DFT results

[r²SCAN] CaMgCu10 intermetallic (Pmmm): ⟨V_Bader⟩(Ca) = 13.1 Å^3, ⟨V_Bader⟩(Mg) = 6.7 Å^3, ⟨V_Bader⟩(Cu) = 15.0 Å^3
[r²SCAN] GaCr4C2As (P-6m2): formation energy = -0.1 eV atom⁻¹
[r²SCAN] KAg2BiF8 (P-1): ΔE to next VB (same spin) = 0.34 eV
[r²SCAN] Ti2VFe3 (P4/mmm): orbital-resolved DOS at E_F for Ti 3d (eV⁻¹ per Ti atom) = 0.38, orbital-resolved DOS at E_F for V 3d (eV⁻¹ per V atom) = 0.46, orbital-resolved DOS at E_F for Fe 3d (eV⁻¹ per Fe atom) = 0.55
[HSE06] Y2O2(CN2) (yttrium oxycyanamide) (P-3m1): computed minimum direct energy gap = 5.20 eV, computed E_gap with SO coupling = 5.20 eV
[r²SCAN] strontium indium ruthenium oxide (Sr2InRuO6) (C2/m): effective mass of holes at an angle of 20° to [101] = 2.0 m_0, hole effective mass along b = 2.9 m_0, effective mass of holes at an angle of 14° to [10−1] = 3.5 m_0
[r2SCAN+rVV10] antifluorite potassium selenide: valence-band separation E_v1 − E_v2 = 0.00 eV
[r²SCAN] NiPd8Pt2 intermetallic (C2/m): mean atomic volume = 15 Å^3/atom
[r²SCAN] Sc2CrGa3 intermetallic (P63/mmc): number of electrons in occupied 3d states per Sc atom = 1.8, Sc 3d-band center vs. E_F (occupied states) = -1.68 eV, number of electrons in occupied 3d states per Cr atom = 5.0, Cr 3d-band center vs. E_F (occupied states) = -2.08 eV, number of electrons in occupied 4s states per Ga atom = 1.1, Ga 4s-band center vs. E_F (occupied states) = -6.88 eV
[r2SCAN+U] manganese rhenium fluoride (MnReF6) (R-3): in-plane (ab) electron effective mass = 10 m_0, m_e* along c = 28 m_0
[r²SCAN] hafnium arsenide (Hf3As2) (Pnma): g(E_F) = 0.40 per eV per atom
[r²SCAN] YScPd2 intermetallic (P4/mmm): interband contribution to ε_2 at 3 eV = 4.5, interband contribution to ε_2 at 5 eV = 9.3
[r²SCAN] lanthanum magnesium niobium oxide (La2MgNbO6) (P21/c): formation energy = -3.3 eV atom⁻¹
[r2SCAN+U] sodium iron tin oxide (Na2FeSnO4) (P2/m): mean atomic volume = 12 Å^3/atom
[r²SCAN] lanthanum palladium germanide (La2Pd6Ge) (C2/m): C44 = 20.7 GPa, C55 = 31.4 GPa, C66 = 40.8 GPa, C15 = 3.1 GPa, C25 = -8.2 GPa, C35 = 3.0 GPa
[r2SCAN+rVV10] rubidium lanthanum silver sulfide (RbLa2AgS4) (Cmcm): centre of gravity of the occupied La 4f states with respect to the top of the valence band = -1.25 eV, number of electrons in occupied 3p states per S atom = 4.9, centre of gravity of the occupied S 3p states with respect to the top of the valence band = -1.86 eV
[r²SCAN] Y4IrIn3 intermetallic (P4/mmm): bulk resistivity times mean free path along the axis where the product is largest = 38.7 ×10⁻¹⁶ Ω m², degree of spin polarization of the current = 5 %
[r2SCAN+rVV10] thallium lanthanum uranium sulfide (Tl3La2US6) (C2/m): ΔE to next VB (same spin) = 0.00 eV
[r2SCAN with spin–orbit coupling] VCr2Ni9 (P4/mmm): magnetocrystalline anisotropy constant = -0.091 MJ/m³, MCA energy = -0.037 meV per magnetic atom, spin magnetization = 0.48 T
[r2SCAN+rVV10] ZnBaOTe (P63mc): in-plane (ab) electron effective mass = 0.17 m_0, m_e* along c = 0.56 m_0
[r²SCAN] MnMoY2Si2C (Cm): formation energy = -0.6 eV atom⁻¹
[r²SCAN] Ti4TaIn3 intermetallic (I4/mmm): D(E_F) with spin-orbit interaction = 0.43 per eV per atom
[r2SCAN with spin–orbit coupling] ordered Na0.75Li0.25At (Cmmm): spin splitting ΔE_VB = 0.00 meV, spin-splitting parameter α of the valence band = 0.00 eV Å, conduction-band spin splitting = 0.00 meV, k-linear conduction-band spin-splitting coefficient = 0.00 eV Å
[r²SCAN] Sc5Rh4In intermetallic (P4/mmm): mean atomic volume = 18 Å^3/atom
[r²SCAN] ScMgPd4Ga2 intermetallic (R-3m): C11 = 203 GPa, C12 = 108 GPa, C13 = 97.1 GPa, C33 = 222 GPa, C44 = 31.9 GPa, C14 = -20.4 GPa
[r2SCAN+U] actinium iron hafnium oxide (AcFeHfO5) (C2/c): magnetic moment = 0.0 μ_B/atom
[r²SCAN] AgBi2RhO6 (R3): incompressibility = 113 GPa
[r²SCAN] lanthanum ruthenium germanide (La2Ru3Ge) (R-3m): average Bader charge of La = 1.24 e, average Bader charge of Ru = -0.72 e, average Bader charge of Ge = -0.31 e
[r2SCAN+rVV10] Ba2SrSnN (P4/mmm): local magnetic moment on Ba = 0.03 Bohr magnetons, local magnetic moment on Sn = 0.24 Bohr magnetons, local magnetic moment on N = 0.31 Bohr magnetons
[r²SCAN] barium bismuth oxide (Ba8Bi4O17) (P1): effective hole mass along a direction 5 degrees from the crystallographic b axis = 0.57 m_0, m* of holes at 5° from the a-axis = 0.60 m_0
[r²SCAN] Mo3Rh2N (P4132): ⟨V_Bader⟩(Mo) = 12.9 Å^3, ⟨V_Bader⟩(Rh) = 15.4 Å^3, ⟨V_Bader⟩(N) = 8.6 Å^3
[r2SCAN+U] CaCr3P4O14 (P21/c): formation energy = -2.5 eV atom⁻¹